{"compound": "Cd₄SSeTe₂", "space_group": "#25", "method": "DFT-PBEsol", "me* [m_e]": 0.05}
{"compound": "GeSi₅N₈", "space_group": "#6", "system": "V_N× (site 5 of 8), 28 atoms per supercell", "method": "DFT-PBE", "average outward displacement of the defect's nearest neighbors [angstrom]": -0.041, "maximum atomic displacement in the host lattice [angstrom]": 0.044}